Computed values

formula  space group  case  theory  remark  surface energy [J/m^2]
HfCuGeSi  P4/nmm  (100) surface, 11.1 Å film  LDA  doubtful: it includes the strain energy of another functional's geometry  2.21
(110)-oriented TiCoAgAl surface  P4mm, no. 99  8.0 Å film  PET-OMat-S (machine-learned potential)  -  1.40
(001)-oriented Cs$_4$CaF$_5$ surface  I4/m, no. 87  4.5 Å film  SevenNet-l3i5 (machine-learned potential)  -  0.08
Co2PtTe6  P-31m  (10-10) surface, 11.6 Å film  HISS  doubtful: it includes the strain energy of another functional's geometry  0.90
(001)-oriented NbSn$_2$ surface  I4/mmm, no. 139  9.3 Å film  HSE  doubtful: it includes the strain energy of another functional's geometry  1.15
(11$\bar{2}$0)-oriented Sr$_2$CN$_2$F$_2$ surface  P$\bar{3}$m1, no. 164  4.0 Å film  r2SCAN+D4  -  0.59
(100)-oriented Sc$_2$AlN$_3$ surface  P2$_1$/m, no. 11  10.6 Å film  r2SCAN+D3(BJ)  -  4.19
(100)-oriented UPb$_2$ surface  Cmmm, no. 65  4.5 Å film  SevenNet-0 (machine-learned potential)  -  0.34
(001)-oriented LaRuSn surface  C2/m, no. 12  14.9 Å film  r²SCAN  -  0.80
(11$\bar{2}$0)-oriented Lu$_2$O$_2$Se surface  P$\bar{3}$m1, no. 164  3.7 Å film  GGA-PBEsol  -  1.09
Hf2ZrVN4  R3m  (11-20) surface, 4.7 Å film  PET-MAD-S 1.6 (machine-learned potential)  -  2.83
MgSe2  C2/m  (001) surface, 9.7 Å film  r²SCAN  doubtful  0.42